Simulation summary

r2SCAN+rVV10 predicts that tetrakis(dimethylamido)hafnium adsorbed on a full inhibitor layer of isopropanol (bound by iPrOH → C3H7O* + ½ H2; 3.4 per nm²) on bare Cu(111) (1.48 nm² cell) has a shortest hydrogen–copper distance, from the molecule to the surface of 2.36 Å, a precursor Hf height above the top non-hydrogen atom of the undisturbed layer of 2.7 Å and a net molecular charge in the adsorbed state (Bader partitioning) of -0.01 e.